Calculated properties

Crystal, Symmetry, System, Theory, Surface energy per unit area [J/m2]
(100)-oriented monoclinic Mo2Ge3 surface, C2/m, 11.1 Å slab, MACE-MPA-0 (machine-learned potential), 1.16